DFT results

crystal & space group & theory & lanthanum 5d occupation number per atom & occupied La 5d band center relative to the Fermi level [eV] & lanthanum 4f occupation number per atom & occupied La 4f band center relative to the Fermi level [eV] & boron 2p occupation number per atom & occupied B 2p band center relative to the Fermi level [eV] \\
\hline
La2B3Cl & P-6m2 & r²SCAN & 2.0 & -3.15 & 0.2 & -2.70 & 2.3 & -4.19 \\